monoclinic hafnium(IV) oxide [P2₁/c], Ca replacing Hf, charge -1, spin 1/2, about C1 symmetry, nucleus: O with 3 Hf at 2.04 to 2.19 Å, 2.74 Å from the atom with the most spin / HSE06 hybrid DFT (remark: this charge is never the stable one; the sign means little, as η is near 1) / quadrupole coupling eQVzz/h of ¹⁷O: -1.42 MHz / field-gradient asymmetry η: 0.98
alpha-Al2O3 [R-3c], La on Al's site next to a vacancy of O, charge +1, spin 1/2, about C1 symmetry, nucleus: O with 4 Al at 1.85 to 1.98 Å, 1.95 Å from the atom with the most spin / r²SCAN on HSE06 geometries / quadrupole coupling eQVzz/h of ¹⁷O: 2.52 MHz / net spin on the atom (in its Voronoi cell): 0.053 electrons
monoclinic zirconium(IV) oxide [P2₁/c], complex of Sr replacing Zr and N replacing O, charge +2, spin 1/2, on the O site with 3 Zr at a mean 2.09 Å, about C1 symmetry, nucleus: O with 1 N at 1.36 Å and 3 Zr at 2.26 to 2.42 Å, 1.36 Å from the atom with the most spin / r²SCAN on HSE06 geometries / quadrupole coupling eQVzz/h of ¹⁷O: -12.2 MHz / net spin on the atom (in its Voronoi cell): 0.117 electrons